Ta<sub>5</sub>CdS<sub>12</sub> (space group #157) (middle impurity pair) was studied in r²SCAN-L, where its D(E) averaged from about 0.4 eV below to about 0.4 eV above E<sub>F</sub> equals 0.337 states/eV per atom.
A neutral Ga monovacancy (site 1 of 3) in Sr<sub>2</sub>ZnGa<sub>4</sub>Al<sub>3</sub> (space group #115) (supercell size: 30 atoms) was studied in r²SCAN+SOC, where its D(E) averaged from about 0.4 eV below to about 0.4 eV above E<sub>F</sub> equals 0.273 states/eV per atom.
Within HSE06, a neutral Mg monovacancy in Ca<sub>4</sub>MgSn<sub>3</sub> (space group #15) (supercell size: 32 atoms) is found to have a D(E) averaged from about 0.4 eV below to about 0.4 eV above E<sub>F</sub> of 0.607 states/eV per atom.
Within r²SCAN, a neutral C vacancy (site 2 of 3) in NbSi4C5 (space group I-4m2) (50-atom cell) (remark: doubtful: the cells may differ in a second way, such as a distortion that only some of them made, so their differences needn't come from the stated change) is found to have a D(E) averaged from about 0.4 eV below to about 0.4 eV above E<sub>F</sub> of 0.275 states/eV per atom.
Within SOGGA11, the neutral magnesium vacancy in MgLaAu4Zn2 (space group R-3m) (32-atom cell) is found to have a D(E) averaged from about 0.4 eV below to about 0.4 eV above E<sub>F</sub> of 0.433 states/eV per atom.
Within r²SCAN, a neutral Ni monovacancy in Ni<sub>3</sub>Zn<sub>4</sub> (space group #176) (supercell size: 28 atoms) is found to have a D(E) averaged from about 0.4 eV below to about 0.4 eV above E<sub>F</sub> of 0.524 states/eV per atom.
Within HSE06, a neutral Hf monovacancy (site 2 of 2) in Hf<sub>2</sub>TaAlC<sub>3</sub> (space group #160) (supercell size: 28 atoms) is found to have a D(E) averaged from about 0.4 eV below to about 0.4 eV above E<sub>F</sub> of 0.298 states/eV per atom.
Rh substituting for Co (8-fold site) in Co3Ga2Ge2 (space group Immm) (16.7% Rh) was studied in N12, where its D(E) averaged from about 0.4 eV below to about 0.4 eV above E<sub>F</sub> equals 0.552 states/eV per atom, its degree of spin polarisation around E<sub>F</sub> equals -0.54 %, its net spin magnetization integrated over the cell equals 1.352 μB and its maximum local spin moment equals 0.366 μB.
Os-site Au in GdOs<sub>2</sub>Si<sub>2</sub> (space group #139) (substituted fraction x = 1/10) was studied in PBEsol, where its D(E) averaged from about 0.4 eV below to about 0.4 eV above E<sub>F</sub> equals 0.520 states/eV per atom, its degree of spin polarisation around E<sub>F</sub> equals -9.71 %, its net spin magnetization integrated over the cell equals 34.99 μB and its maximum local spin moment equals 6.985 μB.
Pd substituting for Ni (13-fold site) in Ni8N (space group Fm-3m) (1 in 32) was studied in PBEsol, where its D(E) averaged from about 0.4 eV below to about 0.4 eV above E<sub>F</sub> equals 1.505 states/eV per atom, its degree of spin polarisation around E<sub>F</sub> equals -33.69 %, its net spin magnetization integrated over the cell equals 9.504 μB and its maximum local spin moment equals 0.644 μB.
Within MGGAC, Co-site Fe in MgCo<sub>2</sub>P<sub>2</sub> (space group #139) (substituted fraction x = 1/10) is found to have a D(E) averaged from about 0.4 eV below to about 0.4 eV above E<sub>F</sub> of 0.515 states/eV per atom.
Within TM, N-site Se (site 2 of 2) in hexagonal Ta<sub>2</sub>N (space group #162) (substituted fraction x = 1/9) is found to have a D(E) averaged from about 0.4 eV below to about 0.4 eV above E<sub>F</sub> of 0.422 states/eV per atom.
Within HSE06, a neutral Zr antisite on the Ti site in ZrTiN<sub>2</sub> (space group #141) (supercell size: 32 atoms) is found to have a D(E) averaged from about 0.4 eV below to about 0.4 eV above E<sub>F</sub> of 0.338 states/eV per atom.
Within HSE06, a neutral N vacancy (next to 1 Ta and 5 W) in Ta2W3MoN6 (space group Cm) (36-atom cell) is found to have a D(E) averaged from about 0.4 eV below to about 0.4 eV above E<sub>F</sub> of 0.302 states/eV per atom.
Within HSE06, NiAs-type PtSn (space group P63/mmc) is found to have a D(E) averaged from about 0.4 eV below to about 0.4 eV above E<sub>F</sub> of 0.276 states/eV per atom.
A neutral Ni monovacancy in Fe<sub>3</sub>PtPd<sub>2</sub>Ni<sub>2</sub> (space group #8) (supercell size: 32 atoms) was studied in r²SCAN, where its D(E) averaged from about 0.4 eV below to about 0.4 eV above E<sub>F</sub> equals 0.673 states/eV per atom, its degree of spin polarisation around E<sub>F</sub> equals -59.98 %, its net spin magnetization integrated over the cell equals 45.98 μB and its maximum local spin moment equals 3.271 μB.
La<sub>2</sub>Sc<sub>2</sub>Bi<sub>2</sub>P (space group #139) was studied in HSE06, where its D(E) averaged from about 0.4 eV below to about 0.4 eV above E<sub>F</sub> equals 0.671 states/eV per atom.
Hf<sub>2</sub>MnCo<sub>3</sub> (space group #194) was studied in r²SCAN (remark: not the ground state), where its D(E) averaged from about 0.4 eV below to about 0.4 eV above E<sub>F</sub> equals 0.889 states/eV per atom, its degree of spin polarisation around E<sub>F</sub> equals -26.49 % and its maximum local spin moment equals 2.889 μB.
Within PBEsol, CaZnIn (space group #157) is found to have a D(E) averaged from about 0.4 eV below to about 0.4 eV above E<sub>F</sub> of 0.587 states/eV per atom.
Within vdW-DF3-opt1, Sr<sub>2</sub>RhPtN (space group #123) is found to have a D(E) averaged from about 0.4 eV below to about 0.4 eV above E<sub>F</sub> of 0.412 states/eV per atom.
Sb-site Sn (next to 3 Pt) in Ba<sub>2</sub>PtCuSb<sub>2</sub> (space group #187) (substituted fraction x = 1/8) was studied in MS-PBEl, where its D(E) averaged from about 0.4 eV below to about 0.4 eV above E<sub>F</sub> equals 0.393 states/eV per atom.
Within PBEsol, B substituting for C in HfTa2AlC2 (space group P63/mmc) (1 in 16) is found to have a D(E) averaged from about 0.4 eV below to about 0.4 eV above E<sub>F</sub> of 0.273 states/eV per atom.
Within WC, Sb substituting for Se in TlAuSe (space group C2/m) (1 in 12) is found to have a D(E) averaged from about 0.4 eV below to about 0.4 eV above E<sub>F</sub> of 0.149 states/eV per atom.
Within r²SCAN, In-site Hg in Pd<sub>7</sub>In (space group #225) (substituted fraction x = 1/4) is found to have a D(E) averaged from about 0.4 eV below to about 0.4 eV above E<sub>F</sub> of 1.168 states/eV per atom.
Y6Ge2SbSe3 (space group P-1) was studied in r²SCAN, where its D(E) averaged from about 0.4 eV below to about 0.4 eV above E<sub>F</sub> equals 0.211 states/eV per atom.
Within r²SCAN, RhSn<sub>4</sub> (space group #12) is found to have a D(E) averaged from about 0.4 eV below to about 0.4 eV above E<sub>F</sub> of 0.370 states/eV per atom.
A neutral Te antisite on the S site (site 1 of 7) in Nb<sub>2</sub>W<sub>2</sub>S<sub>7</sub>Te (space group #156) (supercell size: 36 atoms) was studied in r²SCAN+D3(BJ)-ATM, where its D(E) averaged from about 0.4 eV below to about 0.4 eV above E<sub>F</sub> equals 0.426 states/eV per atom.
Hf<sub>2</sub>FeIr<sub>2</sub>CoGa<sub>2</sub> (space group #115) was studied in N12 (remark: doubtful), where its D(E) averaged from about 0.4 eV below to about 0.4 eV above E<sub>F</sub> equals 0.446 states/eV per atom and its degree of spin polarisation around E<sub>F</sub> equals 5.32 %.
GaAlNP (space group #115) was studied in r²SCAN-L (remark: doubtful: the average over energy may be far from the value at the Fermi level itself, and can even change the other way), where its D(E) averaged from about 0.4 eV below to about 0.4 eV above E<sub>F</sub> equals 0.090 states/eV per atom.
AuCu<sub>2</sub>Mg (space group #22) was studied in LDA, where its D(E) averaged from about 0.4 eV below to about 0.4 eV above E<sub>F</sub> equals 0.299 states/eV per atom.
A neutral In antisite on the Rh site in YRhInGa<sub>4</sub> (space group #123) (supercell size: 28 atoms) was studied in r²SCAN, where its D(E) averaged from about 0.4 eV below to about 0.4 eV above E<sub>F</sub> equals 0.333 states/eV per atom.
Within r²SCAN, La<sub>2</sub>Co<sub>4</sub>Ge<sub>3</sub>P (space group #99) is found to have a D(E) averaged from about 0.4 eV below to about 0.4 eV above E<sub>F</sub> of 0.648 states/eV per atom, a degree of spin polarisation around E<sub>F</sub> of 5.60 % and a maximum local spin moment of 0.993 μB.